Calculated properties

Formula  Space group  Functional  Result
monoclinic AgInZrF8  Cc  DFT (r2SCAN)  mass per unit volume 5.16 g/cm3; formation energy ΔEcp relative to the most competing phases 27 meV per atom; cohesive energy per atom 4.70 eV/atom
monoclinic TlNb3O8  P2_1/m  r²SCAN+rVV10  E_f -2.68 eV/atom
monoclinic Sc5Te4Se4  P2/m  r²SCAN+rVV10  V/N 27.2 Å³/atom
orthorhombic ordered TiGe1.5Si0.5  C222_1  DFT (r2SCAN)  G 99 GPa; Young's modulus (Y) 237 GPa
tetragonal copper vanadium telluride  P-42m  hybrid DFT (HSE06)  theoretical smallest valence-to-conduction band separation at the same k-point 0.51 eV; theoretical energy gap including spin-orbit interaction 0.43 eV
monoclinic InGaO3  -  r²SCAN for the defects, against the other code's G0W0 band edges  p-type pinning level above the G0W0 valence band edge 1.37 eV; depth of the n-type pinning level below the G₀W₀ quasiparticle CBM -1.80 eV
monoclinic Bi2HgO4  C2/m  hybrid DFT (HSE06)  theoretical smallest valence-to-conduction band separation at the same k-point 3.04 eV
monoclinic V2W4O17  P2/m  DFT (r2SCAN)  net magnetization 0.00 μB per atom